## ordered SnSe0.5Te0.5, sheet, biaxial strain ε_∥ = +1%
PET-OMAD-S (machine-learned potential) results
energy relative to the unstrained cell: 2.037 meV/atom
mean in-plane stress, positive in tension: 0.674 N/m

## ordered Sn0.25Ge0.75O2 (#65), ε_[001] = -4.5%, uniaxial
DFT (PBEsol) results
hole mass (harmonic mean over directions): 1.438 m_e